Simulation summary

ordered In₀.₂₅Ga₀.₇₅Se₀.₇₅S₀.₂₅, neutral vacant Se site (Va_Se) (next to 1 Ga and 2 In) in a sheet, 32-atom cell, from the pure elements
functional: PET-OMAD-S+D3(BJ) (machine-learned potential)
formation energy: 1.54 eV

KGeF3 (space group P21/m), neutral F vacancy (4-fold site), 30-atom cell
functional: DFT (PBEsol)
net spin moment of the cell: 1 μB
largest spin moment on one atom: 0.111 μB

MoV₇ (space group R3̄m, rhombohedral), Fe incorporated on the Mo sublattice (Fe_Mo), 1 in 4
functional: PET-OMat-S (machine-learned potential)
substitution energy: -0.39 eV

LiAuAgPO₄ (space group I4̄, tetragonal)
functional: DFT (PBEsol)
formation energy: -1.38 eV/atom

CdZnGeO4 (space group Cmcm), neutral Zn vacancy, 28-atom cell, from the pure elements
functional: MACE-MPA-0+D3(BJ) (machine-learned potential)
formation energy: 5.34 eV

ThNI (space group P4/nmm, tetragonal), isolated sheet, 1 layer
functional: TASK
ionization potential: 6.17 eV

CaCs₂Se₂ (space group Ibam, orthorhombic)
functional: DFT (PBEsol)
remark: without LO-TO splitting
highest zone-center phonon: 272 cm-1

CoNdSi₃ (space group I4mm, tetragonal), Ce incorporated on the Nd sublattice (Ce_Nd), 1 in 5
functional: PET-OMat-S (machine-learned potential)
substitution energy: -0.29 eV

Rb2ZrCl4Br2 (space group C2/m), (010) surface, 14.5 Å film
functional: optPBE-vdW
ionization potential: 7.11 eV

LaLi₃At₆ (space group C2, monoclinic), neutral vacant Li site (Va_Li) (site 2 of 3), 30-atom cell
functional: optPBE-vdW
remark: doubtful: the moment doesn't fit the electron count, so bands are partly filled on this k-mesh
net spin moment of the cell: 0.733 μB
largest spin moment on one atom: 0.098 μB

NaH3O2 (space group Pbca)
functional: HISS
calculated smallest direct gap: 7.257 eV

AlBAs2 (space group P-4m2), (100) surface, 9.1 Å film
functional: r2SCAN meta-GGA
ionization potential: 4.82 eV

NiCoTa(100) (space group I4mm, tetragonal), 4.7 Å film
functional: DFT-LDA
work function: 4.12 eV

CaAu2GaGe (space group P4/nmm), (100) surface, 8.6 Å film
functional: WC
remark: doubtful
density of states within about 0.2 eV of the Fermi level: 0.485 states/eV per atom

ZnFr₂Se₂ (space group Ibam, orthorhombic), Hg incorporated on the Zn sublattice (Hg_Zn), 1 in 6
functional: DFT (PBEsol)
substitution energy: 0.88 eV

MgLaNi2As2 (space group C2/m)
functional: PBEsol+DMFT
largest lasting moment of a d shell in the paramagnet: 0.076 μB
largest instantaneous moment of a d shell: 0.940 μB